Compound	Space group	Method	Density of states within about 0.2 eV of the Fermi energy [states/eV per atom]	Drude plasma energy ħω_p averaged over directions [eV]	ab-plane unscreened plasma frequency [eV]	Drude plasma frequency for light polarized along c [eV]	Mean ρ0 × λ over crystal directions [10⁻¹⁶ Ω m²]	ρλ figure of merit for basal-plane transport [10⁻¹⁶ Ω m²]
Ir1 La1 Si3	#107	DFT-PBEsol	0.324	3.966	4.004	3.889	18.75	18.79